optB86b-vdW on r2SCAN geometries predicts that Mn migration by the interstitial mechanism in WC in P-6m2 has a m_Mn at the TS of 0.0 μ_B.
r2SCAN+rVV10 on rescaled PBEsol geometries predicts that the solute Mn on the (111) surface of Cu in Fm-3m (unreconstructed, with the B step (close-packed, with a triangular microfacet), on the vicinal (332) surface with terraces 11.7 Å wide, one Mn per 7.6 Å of step, with Mn as an adatom on the terrace, in an hcp hollow) has an atomic magnetic moment of manganese of 4.4 μ_B.